Computed values

Compound & Symmetry & Functional & Computed band gap [eV] \\
\hline
MnSnO3 & R3c & GW (G₀W₀@r2SCAN) & 2.00 \\
Co2Pd9Pt & P4/mmm & DFT-HSE06 & 0.00 \\
Mn5Ru6Ge & Cmmm & DFT-r2SCAN & 0.00 \\
Na2CaP4O12 & P4/nbm & DFT-HSE06 & 7.51 \\
Cs2PuCl4F2 & C2/m & r2SCAN+U & 2.03 \\
UBrClF & R3m & DFT-HSE06 & 2.73 \\
CaFeAuP & P4/nmm & DFT-HSE06 & 0.00 \\
Ag2HgF4 & Imma & DFT-HSE06 & 1.81 \\
Hf2Ni3Ga5 & Cmc21 & DFT-r2SCAN & 0.00 \\
C8H9FN6O & P-1 & r2SCAN+rVV10 & 3.16 \\
(NH4)2OsBr6 & I4/mmm & DFT-HSE06 & 1.33 \\
NaTlSnF6 & P312 & DFT-HSE06 & 5.51 \\